1. (111)-oriented polar orthorhombic HfO2 (space group Pca2_1) between short-circuited (0001)-oriented ruthenium electrodes, 6 cation planes thick, hcp Ru strained to fit the film, abrupt single-domain model, polarization counted from cubic fluorite, with 1/2 O added for each outermost cation at its top interface, polarized away from the top interface: PBEsol on r2SCAN+rVV10 geometries (remark: not checked against measurements; includes any change in the interface's reconstruction) relative formation energy ΔEf (stoichiometric interface as zero, O2 reservoir at 0 K, uncorrected) -2.39 eV per O added
2. hafnium zirconate [No. 7], Al_Zr–F_O, polar orthorhombic phase, Hf and Zr in alternate (001) planes, charge -1, spin 1/2, on the O site with 1 Hf and 2 Zr at a mean 2.11 Å, about C1 symmetry, nucleus: Zr with 7 O at 2.06 to 2.29 Å, 3.49 Å from the atom with the most spin: DFT-HSE06 (remark: hardly checked against measurements for such a metal; much of the isotropic part may be the PAW potential's error; the isotropic part is numerically unsure by about 3 MHz; the orbital term is left out, and may be large; the isotropic part lacks core polarization) isotropic ⁹¹Zr HFCC 9.95 MHz
3. pristine Au(111), band of the symmetric C-H stretch of CH3 bonded to Si (3 modes per cell) at the reacting site after the step SiMe3(NMe2) → SiMe3* + NMe2*, cell area 1.2 nm²: r2SCAN+rVV10 (remark: the real surface's full reconstruction is left out; the product may have lower forms) average length of the stretching bonds 1.096 Å, Cartesian interatomic force constant along the bond 29.6 eV/Å²
4. gallium(III) nitride, Sn_Ga–v_N, charge +1, spin 1/2, about C1 symmetry, nucleus: Ga with 3 N at 1.92 to 1.96 Å, with the most spin: PBEsol on HSE06 geometries ⁶⁹Ga quadrupole coupling constant 43.1 MHz, local spin population from Voronoi analysis 0.160 electrons
5. polar orthorhombic (Pca21) HfO2 with Er on 6.25% of the cation sites and compensating vacancies on 1.56% of the O sites, (111) film at -2% biaxial strain, one quasi-random Hf30Er2O63 cell, lowest unconstrained path found for polarization reversal in 32 formula units: r2SCAN+rVV10 (remark: 4f levels left out) transition-state cell volume normalized per cation site 33.00 Å3, calculated bandgap energy (at the transition state) 3.67 eV
6. adsorbate-free AlN(10-10), ordered monolayer of the carboxylic acid C7HF5O2 (R-COOH → RCOO* + H*, R = pentafluorophenyl, H* on a surface anion), 2-molecule cell, 3.24 molecules/nm²: BEEF-vdW on rev-vdW-DF2 geometries (remark: this kind of calculation missed its lab check; such changes were mostly too negative) work function change upon coating (vacuum level shift, no band bending) -0.64 eV
7. amorphous In-Ga-Zn oxide (In:Ga:Zn = 2:3:1), O atom (bonded to 1 In and 2 Ga at 1.88 to 2.13 Å), defect-free, quenched sample 5: LAK on r2SCAN geometries (remark: such values missed their lab check; a learned potential made the glass) electric quadrupole coupling constant C_Q of the O-17 nucleus 5.55 MHz
8. SiH3Cl* → SiH2Cl* + H* on Si-terminated IrSi(011) (b < a < c) with 19.1 Ir nm⁻² preadsorbed, surface cell area 1.57 nm²: RPBE//rev-vdW-DF2 (remark: it may split as it lands; the saddle is mainly another motion than the bond's breaking) barrier height from the adsorbed reactant to the transition state 0.20 eV
9. Al on Si's site with added H near the interface of nitrided SiO2 on 4H-SiC(11-20), 2.1 Å on the 4H-SiC side of interface 1: DFT-HSE06 (remark: one site in one model; its depth differs with its charge; not checked against measurements) energy to release H into an interstitial site 6.8 Å into 4H-SiC, Fermi level at the 4H-SiC valence-band maximum 2.65 eV, E_bind(H) w.r.t. H_i 6.8 Å into 4H-SiC, positive if bound, EF = E_midgap of 4H-SiC 2.92 eV, Eb (positive = bound) vs. H_i at 6.8 Å depth in 4H-SiC, EF = E_CBM of 4H-SiC 0.25 eV
10. reaction HCl* → Cl* + H* on Ru/Si-terminated CsCl-type RuSi(110) precovered with 8.2 Cl per nm², surface cell area 0.97 nm²: r2SCAN+rVV10//rev-vdW-DF2 (remark: the same calculation in rev-vdW-DF2 missed its lab check on clean surfaces' barriers; the layer has a lower arrangement that the search missed; the surface itself rearranges; the layer rearranges into a higher form than its reference, and a lower one may exist; the search may have missed a lower arrangement of the layer) ETS − E(gas-phase reactant) 0.45 eV
11. otherwise clean 2×2 adatom reconstruction of Ge(111), reaction H* + H* → H2(g) (recombinative desorption) at an adatom and the nearest rest atom (Ge-H and Sn-H), 1.66 nm² surface cell: transition-state theory on r2SCAN+rVV10 (remark: this method missed its lab check on barriers) decadic logarithm of the kinetic constant for passing over the barrier, k in s⁻¹, at 300 °C 3.3, decadic logarithm of the kinetic constant for passing over the barrier, k in s⁻¹, at 400 °C 4.7, decadic logarithm of the kinetic constant for passing over the barrier, k in s⁻¹, at 500 °C 5.8
12. Mo(N(CH3)2)4* dissociation to Mo(CH3NCH2)(N(CH3)2)3* + H* on the Mo(110) slab with a pre-existing Zn adlayer of 14.3 atoms per nm², surface cell area 1.75 nm²: RPBE//rev-vdW-DF2 (remark: the barrier may be too high, as the path starts above the reactants' lowest state; it binds differently on the clean surface) transition-state energy relative to that on the clean surface, both referenced to the gas phase 3.33 eV
13. In-Ga-Zn oxide (amorphous, 3:2:1 metal atomic ratio), In atom (with a share of the trapped electrons; neighbours O at 2.15, 2.17, 2.29 and 2.44 Å; nearest metal Zn at 2.75 Å; 3.81 Å from the defect) at interstitial H (charge -1; as a hydroxyl; nearest metals Zn at 2.4 Å, Ga at 2.4 Å, Ga at 2.5 Å, Ga at 2.7 Å and In at 2.9 Å): DFT-r2SCAN (remark: not checked against measurements; a learned potential made the glass; metals trap two of the electrons, and in HSE06 such forms are almost never as stable as charge +1; includes a lasting rearrangement of the glass; without the cell's charged background, about 0.2 eV higher per unit of positive charge; with the core hole its sign may differ) In 1s BE shift (initial state only) vs. mean In BE of the defect-free film 0.63 eV, In 1s binding energy shift in the initial-state approximation, relative to the same atom without the defect 0.45 eV
14. BH2 adsorbed on Cl-precovered Ir(111) with 7.8 Cl atoms per nm², surface cell area 1.03 nm²: RPBE//rev-vdW-DF2 (remark: the same calculation in rev-vdW-DF2 missed its lab check on clean surfaces; the layer rearranges into a higher form than its reference, and a lower one may exist; an adsorbed state may be short-lived; the search may have missed a lower arrangement of the layer) E_f (vs. BH3(g), H2(g)) -0.86 eV, change in adsorption energy relative to the clean surface (positive = weaker binding) 0.89 eV
15. monoclinic (P21/c) Hf0.5Zr0.5O2 with La on 3.12% of the cation sites and H on 1.56% of the anion sites, stress-free, one quasi-random Zr16Hf15LaO63H cell: DFT-r2SCAN (remark: not checked against measurements) shortest pseudocubic lattice parameter 5.153 Å, intermediate edge length of the pseudocubic cell 5.216 Å, largest pseudocubic lattice parameter 5.323 Å
16. titanium [No. 194], S–vacancy complex, S at a site neighboring 10 Ti: DFT-r2SCAN nearest S–Ti separation 2.59 Å, S–vacancy distance (vacancy on the nearest ideal Ti site) 0.40 Å
17. In-Ga-Zn oxide (amorphous, 1:3:2 metal atomic ratio), O atom (neighbours Ga at 1.93 Å (which has 3 O), Ga at 1.97 Å (4 O), Zn at 2.10 Å (5 O), In at 2.27 Å (5 O); 2.87 Å from the defect) at an O vacancy (charge 0; the missing O was bonded to 2 Ga and 1 Zn; nearest metals Ga at 1.5 Å, Ga at 1.5 Å, Zn at 2.0 Å, Ga at 2.9 Å and Zn at 3.5 Å), 1 eV broadening applied, energy calibrant: measured ZnO peak: LAK with a full core hole on r2SCAN geometries (remark: such values missed their lab check; a learned potential made the glass) oxygen K-edge photoabsorption onset (defined by σ reaching 0.25 Mb) 532.04 eV, center of mass of the O K-edge XAS spectrum between 528 and 548 eV 538.29 eV, O K-edge XANES peak energy (peak 1 of 3) 534.9 eV, energy position of oxygen K-edge XANES peak 2 of 3 536.5 eV, oxygen K-edge NEXAFS peak position (3rd peak out of 3) 538.7 eV
18. hydroxylated wurtzite ZnO(0001) (5.6 bridging OH/nm²), surface O atom (bonded to H and 3 Zn; 0.1 Å above the adsorbate-free surface's top heavy atom) beside intact adsorbed iPrOH, 0.92 nm⁻² coverage: HSE06 ΔSCF on r2SCAN+rVV10 geometries (remark: the slab has an unscreened polarization field; the slab's own field lowers the top's lines by roughly 0.2 eV against the substrate's; at best metastable, as a reacted form is lower; a bond of the surface opens) EB(O 1s) (adsorbate-free surface E_vac = 0, calibrated to one experimental line) 534.35 eV, ΔEB(O 1s) relative to the substrate line 1.24 eV
19. Ce-doped polar orthorhombic ZrO2 (Pca2₁) with Ce on 6.25% of cation sites, Zr30Ce2O64 SQS supercell, one configuration, matched to the polar phase's (001) plane at +3% biaxial strain, own lowest-energy orientation: HSE06 on r2SCAN+rVV10 geometries (remark: not checked against measurements) calculated bandgap energy (counting any defect levels) 3.87 eV
20. bare MgO(100), ordered monolayer of the thiol C4H10S (R-SH → RS* + H*, R = butyl, H* on a surface anion): rev-vdW-DF2 (remark: this kind of calculation missed its lab check; at one density or more, protons moved, so the layer isn't quite the equation's product) grafting density σ with minimum energy per molecule (σ = 3.25, 3.79 or 4.55) 4.55 molecules/nm²
21. bare α-Al2O3(0001), ligand transfer O* + BF3 → O-BF2* + F*, which hands F to a top Al atom (originally bonded to 3 O), 1.37 nm² cell: rev-vdW-DF2//r2SCAN+rVV10 (remark: not checked against measurements) adsorption energy of the unreacted molecule (negative = exothermic) -1.55 eV
22. gaseous HfCl3(Me-amd), name: trichloro(N,N'-dimethylacetamidinato)hafnium: binary-encounter-Bethe (BEB) theory on G0W0 levels//ωB97X-D3(BJ) (remark: not checked against measurements) rate coefficient for ionization by electron impact (Maxwell–Boltzmann distribution, k_BT_e = 2 eV) 6.7e-16 m³/s, rate coefficient for ionization by electron impact (Maxwell–Boltzmann distribution, k_BT_e = 3 eV) 5.8e-15 m³/s, rate coefficient for ionization by electron impact (Maxwell–Boltzmann distribution, k_BT_e = 5 eV) 4e-14 m³/s, rate coefficient for ionization by electron impact (Maxwell–Boltzmann distribution, k_BT_e = 10 eV) 2.1e-13 m³/s
23. amorphous ZrO2, one triplet O2 molecule, at one cell's lowest site, centred 2.18 Å from the nearest atom of the undisturbed glass, closest contact O to O 2.39 Å: rev-vdW-DF2 on r2SCAN+rVV10 geometries (remark: not checked against measurements; a learned potential made the glass; the search can miss sites where the gas takes an electron or reacts) binding energy of the dissolved species in the host (free gas as zero, negative if bound) 0.76 eV
24. pre-reactive complex for the protonolysis reaction MoI4 + H2O2 → Mo(OOH)I3 + HI in the gas phase, spin multiplicity 3: r2SCAN-D4//ωB97X-D3(BJ) (remark: not checked against measurements) ΔH(298 K) relative to separated reactants -43.4 kJ mol⁻¹